First-principles data

| Compound | Symmetry | Case | Functional | Result |
|---|---|---|---|---|
| La15YIn4 | P4/mmm | - | r2SCAN meta-GGA | Y-site Vzz -2.01 ×10²¹ V/m²; EFG asymmetry parameter η at the Y site 0.00 |
| magnesium monosulfide | P6_3mc, No. 186 | mobile electrons | HSE06 + spin-orbit coupling | highest power factor normalised by the relaxation time at 300 K 2.1 ×10¹⁰ W/(m K² s); highest power factor normalised by the relaxation time at 600 K 6.1 ×10¹⁰ W/(m K² s); highest power factor normalised by the relaxation time at 900 K 19 ×10¹⁰ W/(m K² s) |